First-principles data

Within LDA, Ge1 O3 Sn1 (space group No. 148) is found to have an onset of strong absorption (10 per μm) of 2.953 eV, a reflectance at 589 nm of 17.19 %, a refractive index at 589 nm of 2.417, an extinction coefficient at 589 nm of 0.000, a refractive index at 193 nm of 2.068 and an extinction coefficient at 193 nm of 0.805. Mn substituting for Sn in kesterite Cu2ZnSnSe4 (space group I-4) (1 in 4) was studied in r²SCAN (remark: doubtful: the moment doesn't fit the electron count, so bands are partly filled on this k-mesh), where its net spin moment of the cell equals 3.218 μB and its largest spin moment on one atom equals 4.160 μB. Within PBEsol, Cd2Hg3Te5 (space group Imm2) is found to have a formation energy of -0.2 eV per atom. The neutral Ni_Si defect in Ge1 Ni2 Pt2 Si1 (space group No. 99) (24-atom supercell) was studied in r²SCAN, where its mean outward shift of the defect site's first shell of neighbours equals 0.045 Å and its largest shift of a host atom equals 0.217 Å.